First-principles data

DFT-PBE gives a sheet of ZrPtSe$_4$ a valence band maximum below the vacuum level of 4.8 eV.
DFT-PBEsol predicts that a (110) film of InN (about 11 Å thick, with B for the outermost In) has an EA of 5.9 eV.